First-principles data

Sb(Te) (next to 1 Hf and 2 Ti) in HfTiSe2Te2 (space group Pm) (1 out of 8) was studied in rev-vdW-DF2, where its density of states within about 0.4 eV of the Fermi energy equals 0.413 states/eV per atom.
Within DFT-PBEsol, Bi substituting for Sn in rock-salt SnP (space group Fm-3m) (1 in 16) is found to have a density of states within about 0.4 eV of the Fermi energy of 0.331 states/eV per atom.